Simulation summary

Task: estimate the PBEsol result for V4Si3Ge [R3, No. 146].
Answer: atomic volume 13.2 Å³ per atom